DFT results

1. gaseous MoPhF5, name: pentafluoro(phenyl)molybdenum: binary-encounter-Bethe (BEB) theory on Hartree-Fock orbitals with an ωB97M-V threshold (remark: not checked against measurements; Hartree-Fock's electronic state may differ from DFT's) σ$_{max}$ (total electron-impact ionization) 18.7 Å², electron ionization (EI) cross-section peak energy 98 eV